First-principles data

Ar at the Σ13 (320) symmetric tilt grain boundary about [001] in fcc Cu, solute swapped for a Cu atom 2.4 Å from the plane of the boundary, one per 0.69 nm² of boundary area by r2SCAN meta-GGA (remark: this method missed its lab check) → segregation energy from substitutional solution in bulk copper (negative when the solute is bound) -1.21 eV